Relaxed structures from a DFT study of interstitial H in amorphous In-Hf-Zn oxide (In:Hf:Zn = 3:1:2)

They can include metastable forms and reference structures, such as a clean host or a free molecule. Learned potentials proposed many of the starting structures, and made any amorphous part.

A periodic cell (HHf10In30O85Zn20, charge +1), relaxed in r2SCAN:
146
Lattice="12.2257 0 0 0 12.2257 0 0 0 12.2257" pbc="T T T"
Hf 6.822 0.661 0.035
O 10.633 3.851 0.079
O 4.77 8.002 0.398
In 6.337 6.598 0.516
Zn 9.359 6.57 0.502
In 3.125 6.657 0.496
O 7.999 5.207 0.651
O 8.83 11.781 0.722
O 4.74 5.123 0.781
O 10.554 9.391 0.803
In 2.971 2.967 0.857
In 0.092 4.665 0.895
O 2.952 0.766 1.013
O 8.292 2.118 1.103
O 0.914 2.488 1.126
In 8.276 9.784 1.067
O 11.377 0.491 1.273
O 2.06 5.041 1.317
O 11.163 6.548 1.304
In 2.389 9.746 1.285
O 6.119 0.48 1.89
O 4.266 10.208 2.125
O 0.76 10.742 2.115
Hf 1.049 0.61 2.19
In 8.614 4.013 2.243
In 9.522 0.819 2.324
O 2.733 7.884 2.286
O 6.28 6.975 2.578
Zn 4.865 8.386 2.563
Zn 11.265 9.914 2.638
In 4.281 12.212 2.624
Zn 5.028 4.731 2.677
O 3.496 3.185 2.88
O 12.073 4.448 3.001
O 7.947 9.458 3.019
O 6.714 3.745 3.227
Zn 6.63 1.76 3.255
O 9.741 2.687 3.303
In 1.963 4.663 3.448
O 9.161 5.81 3.425
In 11.196 6.352 3.419
O 10.127 11.314 3.606
O 2.456 12.214 3.606
In 7.89 7.468 3.776
O 10.875 8.382 3.846
O 0.269 1.423 3.893
O 3.774 5.615 3.968
O 8.017 0.686 4.243
O 5.013 1.239 4.268
In 2.49 7.668 4.305
In 11.37 3.096 4.46
O 0.837 6.373 4.492
O 4.577 8.092 4.559
Hf 8.21 10.751 4.651
Zn 11.214 0.056 4.892
Zn 7.186 4.439 4.945
In 3.863 2.812 5.021
Zn 2.061 10.961 4.973
O 6.281 10.933 5.136
O 1.879 3.633 5.344
O 1.253 9.163 5.298
O 6.989 6.353 5.45
O 8.288 8.836 5.504
Zn 5.183 9.459 5.665
O 5.337 4.094 5.835
In 4.758 6.258 5.765
In 11.479 8.368 5.797
Zn 1.408 1.496 5.896
O 10.527 1.684 5.892
O 11.378 4.646 5.891
O 0.562 11.878 5.91
In 5.048 0.118 6.069
Hf 8.431 1.443 6.149
O 8.418 3.565 6.201
O 3.536 10.429 6.244
O 9.044 11.576 6.297
O 2.807 6.895 6.372
O 3.281 1.236 6.468
In 1.128 5.46 6.509
O 9.844 6.997 6.718
O 6.501 1.441 6.907
Hf 7.735 7.566 6.962
Hf 9.855 4.874 7.158
O 6.063 8.648 7.25
In 2.279 8.832 7.194
O 0.308 7.423 7.41
O 10.843 9.548 7.5
Zn 0.012 10.947 7.471
Zn 11.336 1.835 7.673
O 0.997 2.131 7.724
In 6.284 4.17 7.706
O 5.227 5.996 7.841
O 7.961 5.528 7.947
Zn 2.96 12.166 8.079
O 8.615 1.124 8.173
O 4.905 11.891 8.207
Zn 5.665 10.14 8.425
O 1.697 10.595 8.419
In 9.418 11.292 8.389
O 11.298 0.074 8.54
O 10.443 3.38 8.481
O 1.661 4.779 8.464
O 10.889 5.794 8.691
Hf 10.721 7.835 8.714
O 8.526 7.992 8.9
Hf 6.476 0.892 9.049
O 7.365 11.088 8.95
O 2.821 8.148 9.123
O 5.795 2.939 9.23
Hf 1.784 2.917 9.386
In 4.762 7.158 9.489
Zn 9.253 2.214 9.61
In 1.593 6.47 9.698
Zn 0.526 0.144 9.784
O 2.326 0.875 9.757
In 8.174 6.084 10.003
O 0.037 8.231 9.952
O 5.668 8.955 10.008
O 9.742 10.153 10.217
Hf 10.939 4.513 10.326
O 0.145 2.969 10.399
O 8.849 4.09 10.37
In 7.728 9.487 10.382
In 1.75 9.642 10.365
O 7.796 1.317 10.6
O 6.223 5.897 10.625
O 3.434 6.001 10.675
O 5.371 0.414 10.798
O 10.047 6.634 10.851
O 10.35 1.072 10.985
O 3.108 3.183 11.002
In 5.003 4.08 10.99
O 0.285 5.686 11.148
O 0.422 11.095 11.177
Zn 3.488 0.268 11.306
H 9.515 1.073 11.489
O 3.231 10.521 11.596
Zn 7.793 3.382 11.843
Zn 5.018 9.764 11.81
In 10.707 11.226 11.876
In 11.749 7.84 11.981
O 6.759 10.616 12.018
O 1.605 8.259 12.1
Zn 11.557 2.063 12.218
O 5.996 2.701 12.193
O 7.967 7.991 12.167

A periodic cell (HHf10In30O85Zn20, charge +1), relaxed in HSE06:
146
Lattice="12.2257 0 0 0 12.2257 0 0 0 12.2257" pbc="T T T"
Hf 6.821 0.673 0.04
O 10.647 3.854 0.069
O 4.761 7.989 0.376
In 6.345 6.612 0.521
Zn 9.357 6.553 0.502
In 3.128 6.652 0.506
O 7.995 5.202 0.696
O 8.832 11.778 0.727
O 4.761 5.143 0.784
O 10.555 9.388 0.787
In 2.917 2.952 0.854
In 0.087 4.669 0.9
O 2.929 0.767 1.011
O 8.27 2.116 1.15
O 0.889 2.483 1.134
In 8.27 9.786 1.063
O 11.371 0.484 1.273
O 2.057 5.036 1.315
O 11.174 6.55 1.295
In 2.378 9.737 1.274
O 6.083 0.475 1.879
O 4.241 10.216 2.105
O 0.762 10.739 2.098
Hf 1.04 0.601 2.195
In 9.527 0.821 2.319
In 8.586 4.022 2.299
O 2.731 7.883 2.285
O 6.318 7.068 2.554
Zn 4.853 8.401 2.561
Zn 11.255 9.92 2.628
In 4.259 12.212 2.617
Zn 5.003 4.669 2.66
O 3.481 3.18 2.865
O 12.085 4.46 3.004
O 8.003 9.475 3.017
Zn 6.627 1.738 3.248
O 9.766 2.694 3.278
O 6.701 3.739 3.264
In 1.97 4.668 3.45
O 9.177 5.84 3.415
In 11.209 6.362 3.4
O 10.134 11.331 3.612
O 2.448 12.197 3.6
In 7.902 7.483 3.779
O 0.276 1.437 3.898
O 10.921 8.378 3.852
O 3.79 5.598 3.964
O 8.025 0.694 4.248
O 4.998 1.245 4.264
In 2.48 7.667 4.302
In 11.369 3.102 4.452
O 0.845 6.366 4.484
O 4.55 8.097 4.561
Hf 8.217 10.758 4.653
Zn 11.224 0.073 4.897
In 3.866 2.816 5.025
Zn 7.149 4.432 4.996
Zn 2.077 10.963 5
O 6.281 10.943 5.122
O 1.91 3.647 5.34
O 1.27 9.151 5.314
O 6.97 6.363 5.444
O 8.288 8.829 5.488
Zn 5.185 9.466 5.656
In 4.748 6.27 5.754
In 11.502 8.36 5.793
Zn 1.416 1.493 5.902
O 10.535 1.689 5.891
O 5.313 4.103 5.884
O 11.399 4.625 5.905
O 0.569 11.875 5.913
In 5.073 0.135 6.067
Hf 8.442 1.447 6.155
O 8.456 3.562 6.165
O 3.541 10.415 6.271
O 9.038 11.578 6.307
O 2.801 6.887 6.363
O 3.294 1.226 6.452
In 1.136 5.454 6.508
O 9.834 6.981 6.711
O 6.514 1.438 6.908
Hf 7.735 7.564 6.955
Hf 9.854 4.865 7.146
O 6.093 8.676 7.229
In 2.293 8.818 7.198
O 0.299 7.4 7.392
O 10.852 9.53 7.478
Zn 0.014 10.937 7.47
Zn 11.344 1.841 7.677
O 1.006 2.143 7.724
In 6.217 4.23 7.763
O 5.218 6.061 7.845
O 7.945 5.51 7.94
Zn 2.973 12.147 8.073
O 8.614 1.131 8.179
O 4.92 11.899 8.198
Zn 5.687 10.145 8.42
O 1.698 10.574 8.421
In 9.415 11.311 8.397
O 11.299 0.067 8.524
O 10.44 3.382 8.484
O 1.669 4.785 8.467
O 10.871 5.788 8.688
Hf 10.727 7.82 8.685
O 8.533 7.98 8.898
O 7.37 11.099 8.962
Hf 6.48 0.896 9.052
O 2.807 8.132 9.126
O 5.779 2.95 9.239
Hf 1.788 2.917 9.387
In 4.754 7.163 9.529
Zn 9.24 2.233 9.61
O 2.323 0.875 9.746
In 1.6 6.457 9.712
Zn 0.522 0.136 9.78
O 0.026 8.214 9.947
In 8.18 6.079 9.988
O 5.678 8.951 9.999
O 9.721 10.181 10.214
Hf 10.943 4.519 10.325
O 0.151 2.969 10.391
O 8.853 4.097 10.379
In 7.73 9.49 10.381
In 1.733 9.628 10.363
O 7.802 1.314 10.607
O 6.235 5.886 10.627
O 3.431 6.006 10.691
O 5.375 0.421 10.803
O 10.04 6.613 10.857
O 10.352 1.055 10.975
O 3.117 3.186 11.017
In 5.011 4.071 11.029
O 0.289 5.681 11.146
O 0.401 11.075 11.156
Zn 3.484 0.254 11.298
H 9.49 1.03 11.424
O 3.217 10.507 11.583
Zn 5.016 9.759 11.807
Zn 7.827 3.392 11.879
In 10.701 11.22 11.875
In 11.743 7.836 11.971
O 6.765 10.607 12.016
O 1.592 8.255 12.1
Zn 11.527 2.061 12.223
O 6.022 2.706 12.192
O 7.971 7.998 12.162

A periodic cell (HHf10In30O85Zn20, charge -1), relaxed in r2SCAN:
146
Lattice="12.2257 0 0 0 12.2257 0 0 0 12.2257" pbc="T T T"
Hf 6.844 0.621 0.057
Zn 11.388 2.078 0.133
O 10.633 3.889 0.121
O 4.768 8.029 0.421
O 7.926 5.151 0.454
In 6.337 6.607 0.495
In 3.127 6.658 0.498
Zn 9.385 6.512 0.73
O 4.756 5.139 0.769
O 10.536 9.42 0.818
O 8.782 11.751 0.768
In 2.956 2.934 0.861
In 0.123 4.708 0.886
O 2.925 0.743 1.032
O 8.242 2.07 1.073
O 0.891 2.456 1.122
In 8.288 9.743 1.07
O 2.107 5 1.32
In 2.358 9.74 1.286
O 11.309 0.484 1.377
O 11.345 6.583 1.378
O 6.082 0.473 1.903
In 8.52 3.995 2.089
Hf 0.996 0.629 2.222
O 4.178 10.212 2.234
O 0.758 10.743 2.175
O 2.722 7.862 2.293
In 9.439 0.782 2.372
Zn 4.836 8.385 2.55
In 4.238 0.006 2.648
O 6.215 6.939 2.57
Zn 5.014 4.729 2.658
Zn 11.255 9.879 2.663
O 9.086 6.065 2.787
O 3.537 3.159 2.876
O 12.118 4.407 2.992
O 7.899 9.462 3.019
O 9.635 2.707 3.206
O 6.701 3.728 3.22
Zn 6.621 1.725 3.285
In 1.959 4.6 3.469
In 11.12 6.259 3.513
O 2.42 0.085 3.656
O 10.114 11.273 3.663
In 7.833 7.466 3.75
O 0.183 1.47 3.902
O 10.897 8.34 3.887
O 3.761 5.591 3.973
O 8.03 0.675 4.258
O 5.02 1.204 4.317
In 2.505 7.596 4.312
In 11.21 3.141 4.403
O 0.848 6.301 4.577
O 4.615 8.041 4.557
Hf 8.207 10.694 4.686
Zn 11.2 0.082 4.912
Zn 7.213 4.345 4.943
Zn 2.059 10.959 4.953
In 3.896 2.783 5.056
O 10.351 4.938 5.131
O 6.286 10.934 5.127
O 1.945 3.575 5.349
O 1.313 9.137 5.276
O 7.103 6.274 5.408
O 8.222 8.776 5.506
Zn 5.229 9.425 5.633
In 4.831 6.215 5.728
In 11.54 8.358 5.82
Zn 1.403 1.532 5.885
O 10.482 1.749 5.888
O 5.343 4.083 5.892
O 0.57 11.892 5.894
In 4.984 0.039 6.114
Hf 8.397 1.397 6.221
O 3.581 10.413 6.169
O 9.025 11.556 6.325
O 8.24 3.503 6.373
O 2.911 6.876 6.412
O 3.27 1.219 6.519
In 1.259 5.472 6.608
H 11.992 4.509 6.795
O 9.886 7.102 6.803
O 6.483 1.315 6.941
Hf 7.689 7.499 7.03
Hf 9.943 4.928 7.105
In 2.324 8.834 7.194
O 6.105 8.725 7.256
O 0.4 7.486 7.449
O 10.89 9.586 7.498
Zn 0.086 10.989 7.513
Zn 11.355 1.878 7.667
O 1.02 2.163 7.734
In 6.481 4.155 7.705
O 5.604 6.165 7.751
O 8.137 5.529 7.999
Zn 2.896 0.024 8.178
O 8.634 1.137 8.231
O 4.845 11.888 8.272
O 1.769 10.573 8.385
In 9.436 11.286 8.397
O 11.295 0.084 8.454
O 10.462 3.407 8.451
O 1.96 4.819 8.535
Zn 5.647 10.164 8.453
O 10.899 5.867 8.745
Hf 10.705 7.902 8.718
O 8.513 7.976 8.953
O 7.364 11.093 8.969
Hf 6.484 0.885 9.082
O 2.864 8.157 9.133
O 5.833 2.96 9.213
Hf 1.831 2.948 9.386
In 4.792 7.144 9.437
In 1.614 6.508 9.738
O 2.205 0.871 9.842
Zn 9.46 2.008 9.775
Zn 0.26 0.374 10.025
O 0.029 8.256 9.969
O 5.667 8.946 10.009
In 8.227 6.037 10.115
O 9.74 10.133 10.211
O 8.895 3.997 10.338
Hf 10.934 4.538 10.316
O 0.215 3.151 10.371
In 7.724 9.47 10.388
In 1.717 9.697 10.353
O 7.822 1.275 10.621
O 6.222 5.901 10.57
O 3.483 6.023 10.683
O 5.367 0.403 10.815
O 10.758 1.015 10.888
O 3.153 3.153 11.02
In 5.019 4.091 11.002
O 10.044 6.576 11.013
O 0.306 5.739 11.166
O 0.379 11.056 11.202
Zn 3.464 0.277 11.314
O 3.226 10.528 11.61
Zn 7.774 3.261 11.715
Zn 5.002 9.76 11.767
In 10.64 11.304 11.881
In 11.737 7.846 11.997
O 6.748 10.595 12.025
O 1.624 8.264 12.089
O 5.973 2.673 12.183
O 7.963 7.976 12.174

A periodic cell (HHf10In30O85Zn20, charge -1), relaxed in HSE06:
146
Lattice="12.2257 0 0 0 12.2257 0 0 0 12.2257" pbc="T T T"
Hf 6.84 0.63 0.056
Zn 11.4 2.076 0.127
O 10.659 3.888 0.112
O 4.761 8.02 0.407
O 7.918 5.141 0.509
In 6.346 6.621 0.5
In 3.14 6.652 0.516
Zn 9.384 6.48 0.742
O 4.777 5.158 0.779
O 10.533 9.42 0.798
O 8.78 11.749 0.771
In 2.914 2.921 0.854
In 0.119 4.722 0.896
O 2.909 0.743 1.026
O 8.221 2.066 1.1
O 0.88 2.448 1.133
In 8.283 9.743 1.058
O 2.104 4.997 1.318
In 2.352 9.725 1.277
O 11.305 0.478 1.371
O 11.341 6.582 1.382
O 6.046 0.47 1.888
In 8.489 3.989 2.132
Hf 0.988 0.615 2.223
O 4.154 10.219 2.223
O 0.76 10.735 2.15
O 2.724 7.859 2.296
In 9.445 0.779 2.361
O 6.261 7.041 2.546
In 4.215 0.005 2.637
Zn 4.982 4.66 2.644
Zn 4.829 8.401 2.55
Zn 11.245 9.881 2.646
O 9.092 6.056 2.826
O 3.52 3.148 2.86
O 12.132 4.411 2.994
O 7.957 9.483 3.013
O 9.651 2.703 3.183
O 6.687 3.714 3.246
Zn 6.61 1.698 3.281
In 1.967 4.598 3.474
In 11.128 6.249 3.521
O 2.41 0.067 3.648
In 7.855 7.488 3.749
O 10.123 11.288 3.667
O 0.177 1.47 3.898
O 10.934 8.326 3.883
O 3.774 5.574 3.974
O 8.033 0.683 4.261
O 5 1.199 4.313
In 2.501 7.591 4.311
In 11.209 3.135 4.384
O 0.865 6.288 4.572
O 4.591 8.036 4.566
Hf 8.213 10.713 4.68
Zn 11.205 0.099 4.92
Zn 7.18 4.365 4.966
Zn 2.072 10.962 4.98
In 3.902 2.78 5.064
O 10.383 4.919 5.142
O 6.287 10.934 5.12
O 1.966 3.571 5.343
O 1.329 9.128 5.285
O 7.083 6.299 5.406
O 8.242 8.784 5.487
Zn 5.228 9.423 5.63
In 4.816 6.22 5.735
In 11.553 8.374 5.805
Zn 1.415 1.534 5.896
O 10.48 1.765 5.886
O 5.328 4.087 5.907
O 0.575 11.896 5.901
In 4.998 0.041 6.112
Hf 8.399 1.405 6.229
O 3.588 10.405 6.193
O 9.019 11.567 6.329
O 8.225 3.512 6.38
O 2.897 6.874 6.409
O 3.283 1.209 6.512
In 1.26 5.479 6.613
H 12.005 4.519 6.811
O 9.885 7.096 6.782
O 6.488 1.307 6.938
Hf 7.716 7.513 7.011
Hf 9.933 4.921 7.107
O 6.13 8.721 7.239
In 2.323 8.821 7.201
O 0.379 7.491 7.428
O 10.893 9.589 7.471
Zn 0.087 10.994 7.518
Zn 11.359 1.889 7.668
O 1.025 2.175 7.735
In 6.457 4.178 7.718
O 5.547 6.149 7.766
O 8.118 5.542 7.987
Zn 2.911 0.001 8.18
O 8.63 1.144 8.234
O 4.858 11.885 8.264
O 11.287 0.089 8.446
Zn 5.671 10.158 8.44
O 1.766 10.55 8.391
In 9.429 11.306 8.399
O 10.456 3.413 8.454
O 1.958 4.829 8.543
O 10.869 5.868 8.744
Hf 10.732 7.898 8.677
O 8.54 7.982 8.946
O 7.366 11.098 8.968
Hf 6.481 0.89 9.083
O 2.852 8.134 9.135
O 5.829 2.969 9.207
Hf 1.837 2.952 9.385
In 4.796 7.134 9.458
O 2.208 0.876 9.832
Zn 9.452 2.013 9.783
In 1.639 6.489 9.773
Zn 0.256 0.37 10.018
O 0.017 8.246 9.971
O 5.679 8.933 9.993
In 8.24 6.05 10.094
O 9.715 10.18 10.211
O 8.898 4.015 10.347
Hf 10.936 4.545 10.322
O 0.222 3.156 10.361
In 7.728 9.475 10.381
In 1.699 9.68 10.356
O 7.815 1.28 10.622
O 6.245 5.894 10.58
O 3.499 6.024 10.704
O 5.366 0.407 10.816
O 10.76 1.016 10.888
O 3.159 3.165 11.03
In 5.026 4.091 11.02
O 10.037 6.547 11.038
O 0.308 5.741 11.168
O 0.362 11.044 11.178
Zn 3.459 0.259 11.309
O 3.213 10.509 11.598
Zn 7.792 3.276 11.737
Zn 5.003 9.748 11.753
In 10.634 11.307 11.872
In 11.725 7.835 11.992
O 6.753 10.589 12.016
O 1.609 8.253 12.093
O 5.986 2.682 12.174
O 7.963 7.985 12.161

A periodic cell (HHf10In30O85Zn20, charge +1), relaxed in r2SCAN:
146
Lattice="12.2257 0 0 0 12.2257 0 0 0 12.2257" pbc="T T T"
Hf 6.839 0.722 0.141
Zn 11.412 2.106 0.133
O 10.603 3.911 0.085
O 4.782 7.997 0.407
In 6.344 6.585 0.514
Zn 9.383 6.622 0.474
In 3.129 6.664 0.485
O 8.043 5.242 0.678
In 2.899 2.991 0.846
O 4.765 5.069 0.764
O 10.521 9.449 0.799
In 0.076 4.731 0.878
O 8.753 11.814 0.858
O 2.915 0.789 1.03
In 8.262 9.789 1.054
O 8.321 2.148 1.161
O 0.86 2.512 1.152
O 2.057 5.053 1.305
O 11.161 6.619 1.305
In 2.367 9.765 1.266
O 11.32 0.528 1.404
O 6.057 0.528 1.926
O 4.244 10.216 2.118
O 0.749 10.767 2.119
Hf 1.026 0.635 2.221
In 8.591 4.062 2.318
O 2.722 7.889 2.271
In 9.469 0.844 2.437
Zn 4.854 8.383 2.541
O 6.264 6.936 2.576
Zn 11.246 9.945 2.64
In 4.229 12.217 2.638
Zn 5.001 4.746 2.683
O 3.468 3.187 2.874
O 12.05 4.479 2.983
O 7.921 9.441 3.013
O 6.683 3.745 3.247
Zn 6.579 1.765 3.342
O 9.708 2.736 3.377
In 1.945 4.67 3.443
In 11.194 6.384 3.428
O 9.159 5.838 3.463
O 2.424 0.007 3.638
O 10.114 11.303 3.659
In 7.855 7.466 3.785
O 10.883 8.41 3.856
O 0.279 1.446 3.952
O 3.762 5.605 3.985
O 8 0.698 4.244
O 4.955 1.229 4.3
In 2.506 7.663 4.297
In 11.381 3.119 4.466
O 0.845 6.378 4.487
O 4.601 8.06 4.531
Hf 8.189 10.737 4.641
Zn 11.187 0.054 4.949
In 3.828 2.82 5.041
Zn 7.146 4.441 4.965
Zn 2.034 10.95 4.976
O 6.268 10.938 5.112
O 1.858 3.658 5.342
O 1.27 9.154 5.295
O 6.985 6.352 5.473
O 8.28 8.843 5.514
Zn 5.222 9.428 5.618
In 4.759 6.244 5.793
In 11.487 8.415 5.803
Zn 1.386 1.478 5.889
O 10.486 1.706 5.892
O 5.323 4.074 5.86
O 11.361 4.668 5.883
O 0.546 11.854 5.931
In 4.956 0.056 6.078
Hf 8.398 1.43 6.19
O 3.579 10.417 6.175
O 8.327 3.56 6.276
O 9.015 11.591 6.284
O 2.824 6.914 6.37
O 3.246 1.246 6.51
In 1.128 5.481 6.51
O 9.845 6.988 6.726
O 6.462 1.327 6.897
Hf 7.75 7.573 6.981
Hf 9.857 4.833 7.17
O 6.033 8.606 7.241
In 2.319 8.84 7.188
O 0.31 7.435 7.393
O 10.826 9.553 7.532
Zn 11.358 1.824 7.641
Zn 0.053 10.95 7.55
O 1.002 2.184 7.714
In 6.34 4.145 7.711
O 5.227 5.944 7.869
O 7.983 5.561 7.967
Zn 2.868 0.028 8.165
O 8.572 1.164 8.222
In 9.404 11.256 8.327
O 4.822 11.883 8.257
O 1.735 4.832 8.443
Zn 5.574 10.103 8.396
O 1.76 10.573 8.376
O 11.258 0.061 8.463
O 10.467 3.355 8.474
O 10.961 5.754 8.65
Hf 10.737 7.77 8.675
O 7.297 11.041 8.825
O 8.556 8.048 8.909
Hf 6.439 0.809 9.013
O 2.811 8.152 9.133
O 5.903 2.88 9.225
Hf 1.83 2.957 9.358
In 4.738 7.131 9.49
Zn 9.475 2.039 9.719
In 1.588 6.494 9.716
O 2.179 0.886 9.822
O 12.209 8.289 9.94
Zn 0.233 0.372 10.024
In 8.169 6.065 10.011
O 5.621 8.946 10.005
O 8.885 4.018 10.312
Hf 10.956 4.527 10.306
In 1.72 9.717 10.342
O 9.503 10.516 10.344
O 0.259 3.179 10.404
In 7.659 9.502 10.364
H 8.531 0.018 10.585
O 8.004 0.845 10.606
O 6.227 5.876 10.631
O 3.419 5.994 10.692
O 5.395 0.485 10.833
O 10.031 6.613 10.793
O 10.757 1.079 10.892
O 3.206 3.127 10.998
In 5.085 4.028 10.991
O 0.254 5.791 11.174
O 0.349 11.05 11.19
Zn 3.473 0.313 11.295
O 3.225 10.562 11.588
Zn 4.993 9.781 11.823
Zn 8.039 3.445 11.912
O 6.261 2.698 12.038
In 11.764 7.931 11.986
O 6.733 10.629 12.027
In 10.656 11.378 11.964
O 7.961 7.994 12.14
O 1.622 8.289 12.073

A periodic cell (HHf10In30O85Zn20, charge +1), relaxed in HSE06:
146
Lattice="12.2257 0 0 0 12.2257 0 0 0 12.2257" pbc="T T T"
Hf 6.84 0.717 0.143
Zn 11.415 2.103 0.131
O 10.621 3.909 0.083
O 4.773 7.986 0.396
In 6.349 6.598 0.519
Zn 9.377 6.604 0.476
In 3.13 6.661 0.494
O 8.036 5.235 0.72
In 2.863 2.979 0.844
O 4.785 5.087 0.766
O 10.524 9.453 0.782
In 0.073 4.742 0.882
O 8.755 11.812 0.857
O 2.898 0.791 1.029
In 8.265 9.789 1.05
O 8.297 2.142 1.198
O 0.849 2.507 1.163
O 2.054 5.049 1.303
O 11.168 6.626 1.297
In 2.36 9.757 1.258
O 11.317 0.52 1.401
O 6.022 0.53 1.911
O 4.216 10.225 2.115
O 0.756 10.766 2.105
Hf 1.019 0.629 2.227
O 2.715 7.887 2.27
In 9.475 0.844 2.43
In 8.57 4.069 2.362
Zn 4.844 8.396 2.541
O 6.299 7.021 2.556
Zn 11.24 9.956 2.629
In 4.208 12.219 2.632
Zn 4.978 4.689 2.67
O 3.462 3.186 2.861
O 12.064 4.495 2.986
O 7.978 9.455 3.01
Zn 6.576 1.745 3.333
O 9.735 2.742 3.346
O 6.675 3.741 3.275
In 1.954 4.673 3.445
In 11.206 6.396 3.411
O 9.175 5.865 3.454
O 2.417 0.004 3.634
O 10.121 11.32 3.663
In 7.867 7.479 3.788
O 10.93 8.411 3.863
O 0.28 1.46 3.957
O 3.773 5.596 3.979
O 8.011 0.706 4.246
O 4.944 1.231 4.297
In 2.498 7.661 4.292
In 11.379 3.128 4.457
O 0.849 6.375 4.485
O 4.574 8.065 4.535
Hf 8.199 10.743 4.641
Zn 11.194 0.074 4.954
In 3.832 2.818 5.046
Zn 7.115 4.436 5.003
Zn 2.051 10.958 4.999
O 6.274 10.946 5.099
O 1.889 3.67 5.337
O 1.294 9.148 5.311
O 6.967 6.358 5.466
O 8.273 8.834 5.5
Zn 5.229 9.432 5.606
In 4.746 6.255 5.784
In 11.519 8.415 5.797
Zn 1.394 1.477 5.895
O 10.489 1.714 5.891
O 5.3 4.082 5.895
O 11.377 4.643 5.9
O 0.551 11.854 5.934
In 4.973 0.062 6.075
Hf 8.404 1.432 6.197
O 3.593 10.418 6.191
O 8.347 3.556 6.254
O 9.013 11.592 6.29
O 2.815 6.912 6.362
O 3.259 1.24 6.498
In 1.133 5.477 6.509
O 9.828 6.971 6.723
O 6.469 1.32 6.898
Hf 7.747 7.566 6.974
Hf 9.853 4.824 7.165
O 6.051 8.623 7.224
In 2.342 8.836 7.188
O 0.293 7.413 7.375
O 10.835 9.542 7.509
Zn 11.364 1.835 7.642
Zn 0.055 10.949 7.551
O 1.01 2.192 7.716
In 6.284 4.187 7.747
O 5.212 5.988 7.869
O 7.962 5.542 7.964
Zn 2.882 0.014 8.166
O 8.568 1.163 8.228
In 9.402 11.27 8.329
O 4.836 11.886 8.25
O 1.733 4.839 8.446
Zn 5.599 10.104 8.394
O 1.762 10.556 8.377
O 11.254 0.062 8.454
O 10.459 3.355 8.481
Hf 10.738 7.763 8.647
O 10.935 5.75 8.653
O 7.305 11.047 8.838
O 8.557 8.032 8.907
Hf 6.441 0.813 9.014
O 2.798 8.14 9.129
O 5.878 2.889 9.222
Hf 1.833 2.961 9.361
In 4.73 7.131 9.517
Zn 9.47 2.041 9.725
In 1.589 6.486 9.726
O 2.186 0.894 9.815
O 12.198 8.269 9.936
Zn 0.233 0.367 10.017
In 8.171 6.048 9.998
O 5.635 8.933 9.996
O 8.887 4.013 10.331
Hf 10.954 4.531 10.31
In 1.707 9.704 10.339
O 9.494 10.523 10.334
O 0.261 3.179 10.396
In 7.666 9.496 10.363
H 8.515 0.017 10.578
O 8 0.846 10.609
O 6.236 5.863 10.634
O 3.409 6.014 10.706
O 5.398 0.481 10.837
O 10.013 6.59 10.805
O 10.76 1.072 10.893
O 3.209 3.147 11.014
In 5.096 4.017 11.022
O 0.254 5.788 11.172
O 0.332 11.034 11.162
Zn 3.472 0.295 11.293
O 3.214 10.545 11.578
Zn 4.992 9.768 11.811
Zn 8.054 3.451 11.946
In 10.653 11.376 11.949
O 6.277 2.691 12.029
In 11.758 7.929 11.976
O 6.741 10.612 12.024
O 7.963 7.999 12.142
O 1.605 8.291 12.076
